{"compound": "Ti(AsO₄)F", "space_group": "C2/c", "method": "r²SCAN", "effective mass of electrons [m_0]": 3.10}
{"compound": "KV₂O₄(IO₃)₃", "space_group": "Ima2", "method": "r²SCAN", "ΔH_f [eV/atom]": -1.3}
{"compound": "thulium manganese carbide Tm₁₀Mn₁₃C₁₈", "space_group": "I4̄3m", "method": "r²SCAN", "density of states at the Fermi level [per eV per atom]": 0.28}
{"compound": "intermetallic TiNbPd₂", "space_group": "P4/mmm", "method": "r²SCAN", "ΔH_f [eV/atom]": -0.4}
{"compound": "Cs2NaCdAs2", "space_group": "Ibam", "method": "r²SCAN+rVV10", "ΔH_f [eV/atom]": -0.5}
{"compound": "cesium samarium tungsten oxide CsSmW₂O₈", "space_group": "P3̄m1", "method": "r²SCAN", "atomic volume [Å³/atom]": 22}
{"compound": "intermetallic ScNi₉Zn₂", "space_group": "P4/mmm", "method": "r²SCAN", "density of states at the Fermi level [per eV per atom]": 0.68}
{"compound": "La2Ni2Ag", "space_group": "P4/mbm", "method": "r²SCAN", "average La Bader charge [e]": 1.29, "average Ni Bader charge [e]": -0.90, "average Ag Bader charge [e]": -0.78}
{"compound": "hafnium titanium indium carbide Hf₃TiIn₂C₂", "space_group": "P3m1", "method": "r²SCAN", "partial DOS of Hf 5d states at E_F per eV and Hf atom": 0.35, "partial DOS of Ti 3d states at E_F per eV and Ti atom": 0.53, "partial DOS of In 5s states at E_F per eV and In atom": 0.029, "partial DOS of In 5p states at E_F per eV and In atom": 0.10, "partial DOS of C 2p states at E_F per eV and C atom": 0.026}
{"compound": "intermetallic SrRhPdSn₂", "space_group": "I4̄m2", "method": "r²SCAN", "interband part of Im ε(ω) at a photon energy of 3 eV": 9.8, "interband part of Im ε(ω) at a photon energy of 5 eV": 6.1}
{"compound": "intermetallic Mg₄Au₃", "space_group": "R3̄m", "method": "r²SCAN", "partial DOS of Au 5d states at E_F per eV and Au atom": 0.034}
{"compound": "potassium strontium iridium oxide KSrIrO₃", "space_group": "C2/m", "method": "r²SCAN", "N(E_F) including spin-orbit coupling [per eV per atom]": 0.21}
{"compound": "barium iron iridium oxide Ba₂FeIr₃O₁₂", "space_group": "R3̄m", "method": "r²SCAN", "site-resolved magnetic moment (Fe) [μB]": -2.50, "site-resolved magnetic moment (Ir) [μB]": 0.52}
{"compound": "Ca2YIn", "space_group": "P4mm", "method": "r²SCAN", "normalized volume derivative of the magnetic moment, (V/M)(dM/dV)": -0.27, "bulk modulus [GPa]": 28.9}
{"compound": "strontium palladium oxide SrPdO₃", "space_group": "Pnma", "method": "r²SCAN", "electron effective mass m_n* (density of states) [m_0]": 8.0, "CB effective density of states at 300 K [cm⁻³]": 5.7e+20, "gap to the next-higher conduction band [eV]": 0.00, "effective hole mass [m_0]": 3.1, "density of states effective mass of holes [m_0]": 8.3, "effective density of states at the valence band edge at 300 K [cm⁻³]": 6.1e+20}
{"compound": "yttrium scandium gallium oxide Y₂Sc₂Ga₂O", "space_group": "I4/mmm", "method": "r²SCAN", "magnitude of e²qQ/h at the O site [MHz]": 1.55, "highest nuclear quadrupole resonance frequency of oxygen [MHz]": 0.466}
{"compound": "Ta4Cr3Fe", "space_group": "Pmmm", "method": "r²SCAN", "plasma frequency ω_p [eV]": 4.74, "rms electron group velocity at E_F [×10⁵ m/s]": 4.54, "product of electrical resistivity ρ and carrier mean free path λ [×10⁻¹⁶ Ω m²]": 11.1, "min. plasma freq. [eV]": 4.24, "ω_p,max [eV]": 5.31, "ρλ product along the best axis [×10⁻¹⁶ Ω m²]": 8.75}
{"compound": "LaBi₂O₄Se", "space_group": "P4/mmm", "method": "r²SCAN", "mean La Bader volume [Å³]": 17.5, "mean Bi Bader volume [Å³]": 20.5, "mean O Bader volume [Å³]": 13.6, "mean Se Bader volume [Å³]": 34.2}
{"compound": "K₃TeF₇", "space_group": "Cm", "method": "HSE", "computed direct band gap [eV]": 5.90, "computed E_g^SOC [eV]": 5.55, "computed direct gap E_g,dir with spin-orbit coupling included [eV]": 5.70}
{"compound": "rubidium copper nickel chloride Rb₂CuNiCl₆", "space_group": "I4/mmm", "method": "r²SCAN+U", "electric field gradient V_zz at Rb [×10²¹ V/m²]": 0.71, "quadrupole asymmetry parameter for rubidium": 0.00, "magnitude of e²qQ/h at the Rb site [MHz]": 2.28, "highest nuclear quadrupole resonance frequency of rubidium [MHz]": 1.14, "electric field gradient V_zz at Cu [×10²¹ V/m²]": -12.8, "quadrupole asymmetry parameter for copper": 0.00}
{"compound": "intermetallic HfCu₆Al₆", "space_group": "Immm", "method": "r²SCAN", "plasma frequency ω_p [eV]": 5.10, "rms electron group velocity at E_F [×10⁵ m/s]": 6.83, "product of electrical resistivity ρ and carrier mean free path λ [×10⁻¹⁶ Ω m²]": 13.8, "min. plasma freq. [eV]": 4.68, "ω_p,max [eV]": 5.70, "ρλ product along the best axis [×10⁻¹⁶ Ω m²]": 11.1}
{"compound": "strontium lanthanum tin selenide Sr₂LaSnSe₅", "space_group": "Cmc2₁", "method": "r²SCAN+rVV10", "density of states at the Fermi level [per eV per atom]": 0.23}
{"compound": "potassium platinum germanide KPtGe₂", "space_group": "Cmcm", "method": "r²SCAN", "reflectance at 450 nm [%]": 36, "reflectance at 550 nm [%]": 46, "reflectance at 633 nm [%]": 46, "reflectance at 650 nm [%]": 47}
{"compound": "intermetallic BaCaLa₂Ni", "space_group": "P4/mmm", "method": "r²SCAN", "width of the hyperbolic frequency range [eV]": 0.00, "average interband contribution to Im(ε) in the 800–2500 nm range": 34}